NbPd$_3$Zn$_2$ in P4/mmm; PBEsol; resistivity times mean free path, ρλ (in the basal plane) 10.67 10⁻¹⁶ Ω m²; resistivity times mean free path, ρλ (along c) 13.92 10⁻¹⁶ Ω m²; Poisson's ratio (Hill average) 0.324; longitudinal speed of sound in a polycrystal 5.177 km/s; transverse speed of sound in a polycrystal 2.640 km/s; elastic Debye temperature 362.2 K
AgPt in P4/nmm; SOGGA; resistivity times mean free path, ρλ (in the basal plane) 6.381 10⁻¹⁶ Ω m²; resistivity times mean free path, ρλ (along c) 16.73 10⁻¹⁶ Ω m²
IrLa$_2$ in P$\bar{3}$m1; PBEsol; resistivity times mean free path, ρλ (in the basal plane) 17.56 10⁻¹⁶ Ω m²; resistivity times mean free path, ρλ (along c) 18.48 10⁻¹⁶ Ω m²
Lu2AgC in R-3m; r²SCAN; resistivity times mean free path, ρλ (in the basal plane) 11.34 10⁻¹⁶ Ω m²; resistivity times mean free path, ρλ (along c) 14.44 10⁻¹⁶ Ω m²